Computed values

tetragonal Nb4N3 in I4/mmm, nitrogen-site silver, lowest of the nonequivalent sites, elemental-reference or zero-vacancy-energy bounds for the rich limits, equilibrium with other compounds disregarded by RPBE on r²SCAN geometries (remark: not checked against measurements) => solution energy of Ag under Nb-rich conditions, relative to bulk Ag 5.97 eV, solution energy of Ag under N-rich conditions, relative to bulk Ag 7.80 eV
a-SiOₓ with x = 1.75 and one extra Rh atom, defect charge +3, E_F at mid-gap, mean over cells (lowest-energy site in each) by HSE06 on r²SCAN geometries (remark: not checked against measurements; the glass is a bond-switching model; charge or spin leaves the guest in some cells; an electronic state is unsure) => solution energy (atomic Rh reference) 4.41 eV
cubic Mo3Si (trimolybdenum silicide) in Pm-3n, interstitial palladium by r²SCAN (remark: not checked against measurements) => heat of solution of Pd from bulk palladium 6.06 eV
an extra Zn atom in amorphous Ti38B25N37, relaxed from the largest voids, mean over sites by PBEsol on r²SCAN geometries (remark: not checked against measurements; a learned potential made the glass) => heat of solution relative to bulk Zn 0.99 eV